Simulation summary

| Formula | Symmetry | Method | Result |
|---|---|---|---|
| Be2CdZnS4 | P3m1 | DFT-PBEsol | hole effective mass m_h* harmonically averaged over directions 0.597 m₀; shear modulus (VRH average) 34.73 GPa; Young's modulus (Voigt–Reuss–Hill average) 90.68 GPa; C11 117.7 GPa; C12 50.69 GPa |
| Ag2AlAsS4 | P1, No. 1 | DFT-PBEsol | hole effective mass m_h* harmonically averaged over directions 0.974 m₀; shear modulus (VRH average) 14.94 GPa; Young's modulus (Voigt–Reuss–Hill average) 40.43 GPa; Poisson's ratio from the Hill-averaged bulk and shear moduli 0.353; isotropic aggregate V_P 3.852 km s⁻¹ |